compound & symmetry & method & net magnetic moment μ [μ_B/atom] \\
\hline
Cr(SH)S & Pnma & r²SCAN & 0.75 \\
Bi$_4$CoFe$_3$O$_8$(AsO$_4$)$_4$ & P$\bar{1}$ & r²SCAN+U & 0.00 \\
Mn$_2$Ni$_3$IrGa$_2$ & P$\bar{4}$m2 & r²SCAN & 1.19 \\
La$_3$PuS$_4$ & C2/m & r²SCAN & 0.00 \\
CaYMo$_2$O$_8$ & I$\bar{4}$ & r²SCAN+U & 0.00 \\
La$_5$Sb & Cmmm & r²SCAN & 0.04 \\
LaPuCl$_6$ & P$\bar{6}$ & r²SCAN+U & 0.62 \\
V$_6$CrFe$_2$ & P$\bar{3}$m1 & r²SCAN & 0.14 \\
Ce$_2$Ta$_2$O$_7$Cl$_2$ & C2/m & r²SCAN+U & 0.00 \\
ZnCoP$_2$O$_7$ & C2 & r²SCAN+U & 0.00 \\
La8CoIr3 & R-3m & r²SCAN+rVV10 & 0.11 \\
K$_3$CrH$_7$ & Fmm2 & r²SCAN & 0.00 \\
NbFe4Zn & F-43m & r²SCAN & 1.20 \\
Sr$_4$FeRh$_2$O$_9$ & P321 & r²SCAN+U & 0.12 \\
RbPd$_2$F$_5$ & Imma & r²SCAN & 0.00 \\
Ni6CuSn & P-6m2 & r²SCAN & 0.32 \\